DFT results

Zn4TeSe3 in I-42m, no. 121 by HSE06 => computed least direct gap 2.24 eV
reidite (zirconium silicate) by r2SCAN+rVV10 => formation energy -3.42 eV per atom [measured: ZrSiO4 (zircon, I41/amd): formation enthalpy = -2034.2 kJ/mol, or -3.5138 eV/atom (298 K)]
Hg4TeSe3 in P-43m, no. 215 by r2SCAN+rVV10 => computed band gap 0.00 eV
orthorhombic perovskite gadolinium orthogallate by r2SCAN => bulk modulus 196 GPa
V2TaC in I4/mmm, no. 139 by r2SCAN => volume 12.5 Å³ per atom
HgMg2F6 in P-31m, no. 162 by DD-r2SCANH with spin-orbit coupling => excess of the least direct gap over the band gap by DD-r2SCANH 0.73 eV
ZnSiAsP in Cc, no. 9 by TASK => computed band gap 1.90 eV
CaCu5-type YFe5 in P6/mmm by r2SCAN => bulk modulus 119 GPa